- rock-salt ytterbium monosulfide in Fm3̄m: PBEsol (remark: the same as its TO mode, since it is a metal in this method) zone-center LO phonon frequency 241 1/cm [measured: zone-centre LO phonon 272 cm⁻¹ (IR)]
- MoF5 in C2/m: BLYP (remark: it relaxed far from the starting structure) net magnetization 0.00 μB per atom